Ta2Sb2S7 [Imm2, No. 44], chlorine at the sulfur position, 4d position, fractional coordinates 0, 0.39, 0.58, optimal growth conditions for forming this defect
functional: r²SCAN+rVV10 with HSE06 band edges
remark: further charges may be stable
defect formation energy of the +1 charge state for E_F at the valence band edge: 0.64 eV
defect formation energy of the 0 charge state for E_F at the valence band edge: 1.28 eV